When Cu on Ti's site in rutile TiO2 [P42/mnm] (net spin 5 μB at charge +2 and 4 μB at charge +1, in a metastable form at charge +1) is calculated with HSE06 hybrid DFT (remark: the same atoms are lower as another defect; depends on the cell's size; such values missed their lab check), the effective phonon energy (charge +2, along the +2/+1 configuration coordinate) is 26 meV, the relaxation energy (charge +1, from the geometry of charge +2) is 1.17 eV, the Huang Rhys factor (charge +1, from the geometry of charge +2) is 33, the effective phonon energy (charge +1, along the +2/+1 configuration coordinate) is 30 meV and the emission width at 0 K (electron capture at charge +2) is 0.49 eV.

We ran DD-r2SCAN on a Ti_Zr center in monoclinic zirconium oxide [P2_1/c, #14] (net spin 2 μB at charge +2 and 1 μB at charge +1) (remark: the same atoms are lower as another defect; such values missed their lab check) and found that its effective phonon energy (charge +2, along the +2/+1 configuration coordinate) is 34 meV, its relaxation energy (charge +1, from the geometry of charge +2) is 1.33 eV, its Huang Rhys factor (charge +1, from the geometry of charge +2) is 32, its effective phonon energy (charge +1, along the +2/+1 configuration coordinate) is 37 meV and its emission width at 0 K (electron capture at charge +2) is 0.58 eV.

When the Sn_Ga-F_i associate in IGZO [P2/m, #10] (with its cations ordered, net spin 1 μB at charge +1 and 0 μB at charge 0) is calculated with HISS (remark: one vibration describes it poorly; such values missed their lab check), the effective phonon energy (charge +1, along the +1/0 configuration coordinate) is 22 meV, the Huang Rhys factor (charge 0, from the geometry of charge +1) is 69, the effective phonon energy (charge 0, along the +1/0 configuration coordinate) is 27 meV and the emission width at 0 K (electron capture at charge +1) is 0.57 eV.

We ran HSE06 hybrid DFT on a Sc_Hf center in polar orthorhombic hafnium dioxide [Pca2_1, #29] (net spin 1 μB at charge 0 and 0 μB at charge -1) (remark: the same atoms are lower as another defect; such values missed their lab check) and found that its effective phonon energy (charge 0, along the 0/-1 configuration coordinate) is 28 meV, its relaxation energy (charge -1, from the geometry of charge 0) is 1.29 eV, its Huang Rhys factor (charge -1, from the geometry of charge 0) is 35, its effective phonon energy (charge -1, along the 0/-1 configuration coordinate) is 32 meV and its emission width at 0 K (electron capture at charge 0) is 0.55 eV.

When the Sb_Si-V_Si associate in zinc-blende SiGe [F-43m, #216] (an ordered alloy, net spin 2 μB at charge -1 and 1 μB at charge -2) is calculated with HISS (remark: the same atoms are lower as another defect; the spin is unsure; it has rearranged away from the named sites; one vibration describes it poorly; such values missed their lab check), the effective phonon energy (charge -1, along the -1/-2 configuration coordinate) is 14 meV, the Huang Rhys factor (charge -2, from the geometry of charge -1) is 42 and the effective phonon energy (charge -2, along the -1/-2 configuration coordinate) is 15 meV.